Calculated properties

hybrid DFT (HSE06) gives the (11-20) facet of CoNi3 (space group R-3m) (slab thickness = 7.3 Å) a N(E) within ~0.2 eV of EF of 0.216 states/eV per atom, a DOS spin polarization near EF of 7.53 % and a largest single-site spin moment (m_max) of 2.235 μB.

DFT (r2SCAN) predicts that Zr4SnC2Se (space group P-6m2) has a N(E) within ~0.2 eV of EF of 0.364 states/eV per atom.